- initially bare Al(110), after adsorbing 6.7 H per nm², removal of one surface atom as AlH3(g), 0.90 nm² cell: RPBE//r2SCAN+rVV10 (remark: not checked against measurements; a rebuilt layer, which a real surface needn't reach; an upper bound) lowest-energy removal cost among the sites examined, any ligands taken off the surface 1.13 eV
- α-cristobalite SiO$_{2}$(101) with an initial single-silanol density of 4.9 nm⁻², following HF adsorption at 4.9 nm⁻², removal of one surface atom as SiF4(g), 1.63 nm² supercell: rev-vdW-DF2//r2SCAN+rVV10 (remark: not checked against measurements; an upper bound) lowest-energy removal cost among the sites examined, any ligands taken off the surface 4.62 eV
- initially bare Cu(111), after adsorbing 9.1 F per nm², removal of one surface atom as CuF(g), 0.66 nm² cell: r2SCAN+rVV10 (remark: not checked against measurements; an upper bound) lowest-energy removal cost among the sites examined, any ligands taken off the surface 4.02 eV
- initially bare diamond(100), with symmetric dimers (2×1), after adsorbing 11.9 H per nm², removal of one surface atom as CH2(g), 1.01 nm² cell: rev-vdW-DF2//r2SCAN+rVV10 (remark: not checked against measurements; an upper bound; r2SCAN+rVV10's magnetism here may be an artefact) lowest-energy removal cost among the sites examined, any ligands taken off the surface 10.17 eV
- initially bare cubic TaN(100), after replacing 10.4 N per nm² by O, removal of one surface atom as NO(g), 0.77 nm² supercell: rev-vdW-DF2//r2SCAN+rVV10 (remark: not checked against measurements; a rebuilt layer, which a real surface needn't reach; an upper bound; r2SCAN+rVV10's magnetism here may be an artefact; the starting surface has a lower form) lowest-energy removal cost among the sites examined, any ligands taken off the surface 9.13 eV
- GaN(0001) (0.75 ML OH and 0.25 ML H$_{2}$O filling the Ga top sites) + 7.6 HCl adsorbed per nm², removal of one surface atom as GaCl3(g), 1.05 nm² supercell: rev-vdW-DF2//r2SCAN+rVV10 (remark: not checked against measurements; a rebuilt layer, which a real surface needn't reach; an upper bound; the polar slab has an unscreened field; the starting surface has a lower form) lowest-energy removal cost among the sites examined, any ligands taken off the surface 1.41 eV
- a-HfO$_{2}$ (initially 6.7 OH/nm²) with 3.3 OH/nm² replaced by Cl, removal of one surface atom as HfCl4(g), 1.20 nm² supercell: rev-vdW-DF2//r2SCAN+rVV10 (remark: not checked against measurements; a rebuilt layer, which a real surface needn't reach; an upper bound; one patch of a glass that a learned potential made) lowest-energy removal cost among the sites examined, any ligands taken off the surface 6.73 eV
- hydroxylated wurtzite ZnO(0001), with 5.6 bridging OH per nm², after adsorbing 5.5 HF per nm², removal of one surface atom as ZnF2(g), 1.08 nm² cell: RPBE//r2SCAN+rVV10 (remark: not checked against measurements; a rebuilt layer, which a real surface needn't reach; an upper bound; the polar slab has an unscreened field) lowest-energy removal cost among the sites examined, any ligands taken off the surface 2.73 eV
- initially unpassivated tungsten (110) surface with fluorine adsorbed to an areal density of 21.2 atoms/nm², removal of one surface atom as WF4(g), 0.85 nm² supercell: rev-vdW-DF2//r2SCAN+rVV10 (remark: not checked against measurements; a rebuilt layer, which a real surface needn't reach; an upper bound) lowest-energy removal cost among the sites examined, any ligands taken off the surface 4.03 eV
- Ru(0001), with a quarter layer of O in hcp hollows (2×2), after adsorbing 11.9 Cl per nm², removal of one surface atom as RuCl(g), 1.01 nm² cell: RPBE//r2SCAN+rVV10 (remark: not checked against measurements; a rebuilt layer, which a real surface needn't reach; an upper bound) lowest-energy removal cost among the sites examined, any ligands taken off the surface 4.21 eV
- AlN(10-10), with one NH2 on each top Al and one H on each top N, after adsorbing 2.2 HCl per nm², removal of one surface atom as NH3(g), 0.93 nm² supercell: RPBE//r2SCAN+rVV10 (remark: not checked against measurements; an upper bound) lowest-energy removal cost among the sites examined, any ligands taken off the surface 0.23 eV
- initially bare bixbyite In$_{2}$O$_{3}$(111) surface at hydrogen coverage of 4.5 atoms nm⁻², removal of one surface atom as H2O(g), 1.78 nm² supercell: r2SCAN+rVV10 (remark: not checked against measurements; a rebuilt layer, which a real surface needn't reach; an upper bound; electrons probably enter the slab's conduction band, so it's sensitive to the cell and method) lowest-energy removal cost among the sites examined, any ligands taken off the surface 1.64 eV
- restructured clean β-Ga$_{2}$O$_{3}$(010) after O-to-Br exchange of 2.9 O nm⁻² at 2 Br per O removed, removal of one surface atom as GaBr3(g), 1.37 nm² supercell: HSE06//r2SCAN+rVV10 (remark: not checked against measurements; a rebuilt layer, which a real surface needn't reach; an upper bound) lowest-energy removal cost among the sites examined, any ligands taken off the surface 2.69 eV
- restructured clean β-Si$_{3}$N$_{4}$(0001) after N-to-Cl exchange of 1.3 N nm⁻² at 3 Cl per N removed, removal of one surface atom as SiCl4(g), 1.50 nm² supercell: rev-vdW-DF2//r2SCAN+rVV10 (remark: not checked against measurements; a rebuilt layer, which a real surface needn't reach; an upper bound) lowest-energy removal cost among the sites examined, any ligands taken off the surface 9.38 eV
- initially bare (100)-oriented MgO after a surface uptake of 2.8 × 10¹⁴ HBr/cm², removal of one surface atom as H2O(g), 1.41 nm² supercell: r2SCAN+rVV10 (remark: not checked against measurements; a rebuilt layer, which a real surface needn't reach; an upper bound) lowest-energy removal cost among the sites examined, any ligands taken off the surface 2.05 eV
- initially unpassivated molybdenum (100) surface with fluorine adsorbed to an areal density of 15.2 atoms/nm², removal of one surface atom as MoF4(g), 0.79 nm² supercell: RPBE//r2SCAN+rVV10 (remark: not checked against measurements; an upper bound; r2SCAN+rVV10's magnetism here may be an artefact) lowest-energy removal cost among the sites examined, any ligands taken off the surface 1.98 eV